Simulation summary

| formula | space group | case | method | result |
|---|---|---|---|---|
| tetragonal TiCo2Ta | P4/mmm | shear strain of +3.6% between the [001] and [110] directions | rSCAN | magnetic moment per atom 0.0 μB per atom |
| LaPbAlNbO6 | F-43m | - | DFT-PBE | volume 12 Å³/atom |
| orthorhombic Mn3Co3Ga2N2 | Pmmm | - | PET-OMat-S (machine-learned potential) | G_VRH 82.77 GPa; aggregate Young's modulus Y (VRH) 212.8 GPa |
| SnReS2Se2 | P3m1 | -2% uniaxial strain along [11-20] | PBE+D3(BJ) | a 3.503 angstrom; lattice constant c 11.95 angstrom; mass density 7.009 g/cc; mean NN distance 2.519 angstrom; minimum first-shell coordination distance d_min of Sn 2.544 angstrom; longest center-to-vertex distance in the Sn coordination polyhedron 2.733 angstrom |